Simulation summary

NaSc2HfO2N2 in R-3m by r2SCAN+rVV10 -> width of the clear window above the lowest plasmon 1.04 eV, width of the hyperbolic range of photon energy 1.18 eV, chroma C* 44, lightness L* 70, redness a* -8, yellowness b* 43
Cu3InS4 in I-42m by r2SCAN+rVV10 -> width of the clear window above the lowest plasmon 0.54 eV, width of the hyperbolic range of photon energy 0.00 eV, chroma C* 20, lightness L* 31, redness a* 1, yellowness b* -20
Cu3ZnPo4 in I-42m by r2SCAN+rVV10 -> width of the clear window above the lowest plasmon 0.00 eV, width of the hyperbolic range of photon energy 0.00 eV, chroma C* 48, lightness L* 55, redness a* 45, yellowness b* 17
LaMnTe4 in P4/nmm by r2SCAN+rVV10 -> width of the clear window above the lowest plasmon 0.00 eV, width of the hyperbolic range of photon energy 1.64 eV, chroma C* 17, lightness L* 55, redness a* 13, yellowness b* -11
Sc17Ti18N36 in C2/m by DFT-r2SCAN -> width of the clear window above the lowest plasmon 0.00 eV, chroma C* 13, lightness L* 49, redness a* -9, yellowness b* -9, least plasma energy over polarisations 2.95 eV
La2TeBr2 in R-3m by r2SCAN+rVV10 -> width of the clear window above the lowest plasmon 0.00 eV, width of the hyperbolic range of photon energy 0.88 eV, chroma C* 30, lightness L* 62, redness a* -6, yellowness b* 29
lithiated spinel LiTiO2 by DFT-r2SCAN -> width of the clear window above the lowest plasmon 2.21 eV, chroma C* 66, lightness L* 47, redness a* 54, yellowness b* 37, least plasma energy over polarisations 1.19 eV
LiMoO3 in R3c by DFT-r2SCAN -> width of the clear window above the lowest plasmon 1.21 eV, width of the hyperbolic range of photon energy 0.01 eV, chroma C* 42, lightness L* 41, redness a* 41, yellowness b* 7
Nd2BiTe4 in Imma by r2SCAN+rVV10 -> width of the clear window above the lowest plasmon 0.00 eV, width of the hyperbolic range of photon energy 0.33 eV, chroma C* 3, lightness L* 65, redness a* -3, yellowness b* 2
BaSc4O6 in Cmcm by DFT-r2SCAN -> width of the clear window above the lowest plasmon 2.99 eV, width of the hyperbolic range of photon energy 0.22 eV, chroma C* 36, lightness L* 44, redness a* 18, yellowness b* 32
MgTi4N5 in I4/m by DFT-r2SCAN -> width of the clear window above the lowest plasmon 0.14 eV, width of the hyperbolic range of photon energy 0.00 eV, chroma C* 41, lightness L* 62, redness a* 32, yellowness b* 26
Sc3HfN4 in Pm-3m by DFT-r2SCAN -> width of the clear window above the lowest plasmon 0.73 eV, width of the hyperbolic range of photon energy 0.00 eV, chroma C* 31, lightness L* 35, redness a* -1, yellowness b* -31
CaY5P2S4 in P-3m1 by DFT-r2SCAN -> width of the clear window above the lowest plasmon 0.46 eV, width of the hyperbolic range of photon energy 0.13 eV, chroma C* 33, lightness L* 34, redness a* 22, yellowness b* -24
Sr2VWO6 in P4/mmm by DFT-r2SCAN -> width of the clear window above the lowest plasmon 0.74 eV, width of the hyperbolic range of photon energy 0.24 eV, chroma C* 63, lightness L* 42, redness a* 61, yellowness b* 16
NbNF in P4/mmm by DFT-r2SCAN -> width of the clear window above the lowest plasmon 0.31 eV, width of the hyperbolic range of photon energy 0.82 eV, chroma C* 53, lightness L* 75, redness a* -6, yellowness b* 53
cubic SrTaO3 by DFT-r2SCAN -> width of the clear window above the lowest plasmon 1.83 eV, width of the hyperbolic range of photon energy 0.00 eV, chroma C* 42, lightness L* 62, redness a* 14, yellowness b* 39